We ran DFT (r2SCAN) on Nb [Im-3m] (+0.75% uniaxial strain along [001]) and found that its ρ0λ within the basal plane is 3.955 10⁻¹⁶ Ω m², its (ρλ)_c is 3.993 10⁻¹⁶ Ω m², its E_strain is 0.617 meV per atom and its σ_uniaxial (tensile > 0) is 1.233 GPa. When Sc3Ru2Cu [P4/mmm, No. 123] is calculated with DFT (PBEsol), the ρ0λ within the basal plane is 12.29 10⁻¹⁶ Ω m², the (ρλ)_c is 10.25 10⁻¹⁶ Ω m², the Poisson's ratio (Voigt–Reuss–Hill average) is 0.310, the speed of sound (longitudinal, polycrystalline) is 5.478 km s⁻¹, the S-wave velocity of the polycrystalline material is 2.873 km s⁻¹ and the Debye temperature from elastic wave velocities is 378.8 K.